Within r2SCAN+D3(BJ)-ATM, La2PdO2 [I4/mmm] is found to have a ΔE_f of -2.67 eV atom⁻¹.
Within LDA, Cr3Co5 [Cmmm, orthorhombic] (remark: doubtful: it includes the strain energy of another functional's geometry) is found to have a ΔE_f of 0.25 eV atom⁻¹.
La3Cu [P4/mmm, tetragonal] was studied in r2SCAN+SOC, where its ΔE_f equals -0.05 eV atom⁻¹.
Within PBEsol, HfTiGe [P-62m, hexagonal] is found to have a ΔE_f of -0.76 eV atom⁻¹.
Within MS0, Cu2HgSiSeSTe2 [Cm, monoclinic] (remark: doubtful: it includes the strain energy of another functional's geometry) is found to have a ΔE_f of -0.19 eV atom⁻¹.
Within TPSS, CrAsTe [Pca2_1, orthorhombic] (remark: doubtful: it includes the strain energy of another functional's geometry) is found to have a ΔE_f of -0.16 eV atom⁻¹.
Within WC, Sr4MgZn3 [I4/mmm, tetragonal] (remark: doubtful: it includes the strain energy of another functional's geometry) is found to have a ΔE_f of -0.05 eV atom⁻¹.
TlCrOsO6 [P312, trigonal] was studied in r2SCAN (remark: doubtful: it includes the strain energy of another functional's geometry), where its ΔE_f equals -1.31 eV atom⁻¹.
Within HSE06, Mn2Fe3Co2 [C2/m, monoclinic] (remark: doubtful: it includes the strain energy of another functional's geometry) is found to have a ΔE_f of 0.00 eV atom⁻¹.
AuNiSb [F-43m, cubic] was studied in MS-B86bl (remark: doubtful: it includes the strain energy of another functional's geometry), where its ΔE_f equals -0.14 eV atom⁻¹.
Within PET-OMAD-S (machine-learned potential), Ti4GaGeN2 [P-6m2, hexagonal] is found to have a ΔE_f of -1.37 eV atom⁻¹.
InGaP2 [Cm, monoclinic] was studied in PET-MAD-S 1.6 (machine-learned potential), where its ΔE_f equals -0.42 eV atom⁻¹.